First-principles data

Task: estimate the PBEsol ΔSCF on r2SCAN+rVV10 geometries result for a surface Co atom (bonded to 7 Si, and to Br of the adsorbate; 0.5 Å below the adsorbate-free surface's top heavy atom) beside reacted HBr (split into Br (on Co and Si) and H (on Co)) on clean CoSi<sub>2</sub>(111) with the surface stacking sequence Si/Co/Si (coverage = 0.91/nm2) (remark: its lab check passed, but had no case like this; other products may be lower).
Answer: core-level Co 2p3/2 binding-energy shift (relative to the substrate's own line) -0.31 eV

Task: estimate the r2SCAN ΔSCF on r2SCAN+rVV10 geometries result for a surface Co atom (bonded to H and 9 Co, and to As of the adsorbate; 0.1 Å above the adsorbate-free surface's top heavy atom) beside reacted AsH3 (split into As (on Co) and 3 × H (on Co)) on bare (0001)-oriented cobalt surface (coverage = 1.19/nm2) (remark: its lab check passed, but had no case like this; other products may be lower; about the mean of a spin-split line).
Answer: core-level Co 2p3/2 binding-energy shift (relative to the substrate's own line) -0.06 eV, initial-state part of the Co 2p3/2 shift (relative to the substrate's own line) -0.05 eV and final-state (screening) part of the Co 2p3/2 shift (relative to the substrate's own line) -0.01 eV